Computed values

According to LDA on r²SCAN+rVV10 geometries, an unsupported (101) nanosheet comprising 6 cationic layers of t-Hf₀.₅Zr₀.₅O₂ (P42/nmc) (indexed on a 3.6 × 3.6 × 5.2 Å cell, Hf and Zr in alternate planes, with 2 H2O taken up on each face, doped with 1 Ge for Hf per 45 Å² cell, dopants in the second cation layer at the face with the higher vacuum level before doping) (remark: the same calculation in r2SCAN+rVV10 missed its lab check) has a Ge dopant segregation energy referenced to the mid-film position, negative for favorable segregation of -0.172 eV per Ge.